DFT results

Q: What does PBEsol+D3(BJ) give for the CdHg2S5Zn2(11-20) surface in R3m (6.0 Å thick) (remark: doubtful: it includes the strain energy of another functional's geometry)?
A: The surface energy is 0.65 J/m2.

Q: What does N12 give for the Al2Sc3Zn4(001) surface in C2/m (14.5 Å thick) (remark: doubtful: it includes the strain energy of another functional's geometry)?
A: The surface energy is 1.37 J/m2.

Task: estimate the SevenNet-0 (machine-learned potential) result for the CoIrSi2Sr(100) surface in I-4m2 (6.0 Å thick).
Answer: surface energy 1.12 J/m2

Task: estimate the PET-OMat-S (machine-learned potential) result for the AgSc6Zr2(10-10) surface in P-62m (7.3 Å thick).
Answer: surface energy 1.32 J/m2

Task: estimate the r2SCAN+SOC result for the Al2As5B2In(010) surface in Cm (5.6 Å thick) (remark: doubtful: it includes the strain energy of another functional's geometry).
Answer: surface energy 0.76 J/m2

Q: What does DFT (PBEsol) give for the GeHoTi(001) surface in P4/nmm (7.6 Å thick)?
A: The surface energy is 0.69 J/m2.

Q: What does r2SCAN meta-GGA give for the (11-20) surface of CdTiTeO6 in P312 (10.3 Å film)?
A: The surface energy is 1.23 J/m2.

Q: What does DFT (PBEsol) give for the B4Pr(100) surface in P4/mbm (7.1 Å thick)?
A: The surface energy is 2.61 J/m2.

Task: estimate the SevenNet-l3i5 (machine-learned potential) result for the F6KPt(11-20) surface in R-3m (7.6 Å thick).
Answer: surface energy 0.06 J/m2

Q: What does rigid-ion Morse (force field) give for the BaNiO2(100) surface in Cmcm (5.6 Å thick)?
A: The surface energy is 1.46 J/m2.

Task: estimate the PET-MAD-S 1.6 (machine-learned potential) result for the B2C2Mg(001) surface in Pnnm (5.5 Å thick).
Answer: surface energy 2.67 J/m2

Task: estimate the r2SCAN meta-GGA result for the Ca2Cu2Ga(100) surface in C2/c (13.7 Å thick).
Answer: surface energy 0.76 J/m2

Q: What does r2SCAN+D4 give for the O3Te(10-10) surface in R-3c (7.2 Å thick)?
A: The surface energy is 1.65 J/m2.

Task: estimate the r2SCAN+SOC result for the (110) surface of RuPd5GeSi2 in Amm2 (3.5 Å film) (remark: doubtful: it includes the strain energy of another functional's geometry).
Answer: surface energy 1.56 J/m2

Task: estimate the PET-OMat-S (machine-learned potential) result for the Pd2Pt3Zn4(10-10) surface in P-3m1 (11.1 Å thick).
Answer: surface energy 1.37 J/m2

Task: estimate the r2SCAN meta-GGA result for the GeRu3Si2(110) surface in P4/mmm (8.3 Å thick).
Answer: surface energy 1.56 J/m2